Calculated properties

DFT-r2SCAN run on Co₄NiIn₅ (P4/mmm, no. 123), (110) surface, 6.5 Å film finished: magnetic moment per atom = 0.7 μB/atom
DFT-PBEsol run on MgNiO₂ (P-6m2, no. 187) finished: magnetic moment per atom = 0.1 μB/atom
BEEF-vdW run on TiMnRhGe (F-43m), (110) surface, 8.4 Å film finished: magnetic moment per atom = 0.3 μB/atom
DFT-r2SCAN run on CeCuOS (P4/nmm), (100) surface, 5.8 Å film finished: magnetic moment per atom = 0.2 μB/atom
DFT-PBEsol run on Ir₅Co₄ (I4/mmm, no. 139), (100) surface, 7.8 Å film (remark: not the ground state) finished: magnetic moment per atom = 0.8 μB/atom
BLYP run on FePd₃ (I4/mmm, no. 139) finished: magnetic moment per atom = 1.0 μB/atom [experiment: FePd3 (Cu3Au type, Pm-3m): saturation moment per atom 1.06 μB (300 K)]
DFT-r2SCAN run on MnPdTe₂ (R3m, no. 160), two-dimensional structure, 1 layer finished: magnetic moment per atom = 1.0 μB/atom
DFT-HSE06 run on Mg₂LaZn₂, thin (100)-oriented layer, about 9 Å thick (on the ordered crystal's own axes), with Ce for the outermost La finished: magnetic moment per atom = 0.2 μB/atom
DFT-HSE06 run on D019 Fe₃Ge, (10-10) surface, 13.1 Å film finished: magnetic moment per atom = 2.1 μB/atom
DFT (LDA) run on YNiSiN, thin (100)-oriented layer, about 7 Å thick (on the ordered crystal's own axes), with Cu for the outermost Ni (remark: doubtful) finished: magnetic moment per atom = 0.0 μB/atom
DFT-PBEsol run on U2Co3Si (P63/mmc) finished: magnetic moment per atom = 0.0 μB/atom
DFT (LDA) run on Tl₂ReBr₆ (C2/m, no. 12), two-dimensional structure, 2 layers (remark: not the ground state) finished: magnetic moment per atom = 0.3 μB/atom
DFT-HSE06 run on Fe₄Pt₅Ni (P4/mmm, no. 123), (101) surface, 10.6 Å film (remark: doubtful: the cells may be in different spin or electronic states, so their differences needn't come from the stated change) finished: magnetic moment per atom = 1.6 μB/atom
DFT-PBEsol run on SmScSi (I4/mmm, no. 139) finished: magnetic moment per atom = 2.0 μB/atom
rVV10 run on FeGeOSe (Pca2₁, no. 29), two-dimensional structure, 1 layer (remark: not the ground state) finished: magnetic moment per atom = 1.0 μB/atom
vdW-DF-C09 run on CoPdNi₅ (R3m, no. 160) finished: magnetic moment per atom = 0.7 μB/atom
DFT-HSE06 run on PtNiF₂ (R-3m, no. 166) finished: magnetic moment per atom = 0.6 μB/atom
DFT (LDA) run on MgMnRhPt (F-43m, no. 216), (110) surface, 6.5 Å film finished: magnetic moment per atom = 1.0 μB/atom
DFT (LDA) run on WCo2Pt (I-4m2), (100) surface, 3.7 Å film (remark: doubtful: the result may owe much to the strain of another method's geometry) finished: magnetic moment per atom = 0.7 μB/atom
DFT-r2SCAN run on V₃Cr₃Ge₂ (R32, no. 155), (10-10) surface, 5.6 Å film (remark: doubtful) finished: magnetic moment per atom = 0.5 μB/atom
DFT-HSE06 run on Rh₂Pd₁₃ (P-1, no. 2) finished: magnetic moment per atom = 0.6 μB/atom
DFT-r2SCAN run on Fe₇Co (I4/mmm, no. 139) finished: magnetic moment per atom = 2.5 μB/atom
DFT-r2SCAN run on Co5Ni2 (C2/m), (001) surface, 5.4 Å film finished: magnetic moment per atom = 1.6 μB/atom
DFT-r2SCAN run on Ti₂MoGe₂Si₄, thin (001)-oriented layer, about 13 Å thick (on the ordered crystal's own axes), with Sn for the outermost Si finished: magnetic moment per atom = 0.2 μB/atom
DFT-HSE06 run on Pt₃Ni (Pmmm, no. 47), (110) surface, 6.6 Å film finished: magnetic moment per atom = 0.7 μB/atom
DFT (LDA) run on FePtCu₂ (P4mm, no. 99) finished: magnetic moment per atom = 0.7 μB/atom
rMGGAC run on Cs₂MoOF₅ (I4mm, no. 107) finished: magnetic moment per atom = 0.1 μB/atom
DFT-HSE06 run on WRh2Co, (100) film, about 8 Å thick ({0001} on the underlying hexagonal axes), with Mo for the outermost Co finished: magnetic moment per atom = 0.3 μB/atom
DFT-r2SCAN run on NiAgCu₃ (R3m, no. 160), (11-20) surface, 3.9 Å film finished: magnetic moment per atom = 0.2 μB/atom
DFT-PBEsol run on FeCo3Ge (Cmcm) finished: magnetic moment per atom = 1.3 μB/atom
DFT-r2SCAN run on FeAl (iron monoaluminide) (Imma, no. 74), (001) surface, 12.2 Å film finished: magnetic moment per atom = 1.2 μB/atom
DFT-r2SCAN run on Mn₂Pd₃Ag₆ (C2/m, no. 12) finished: magnetic moment per atom = 0.8 μB/atom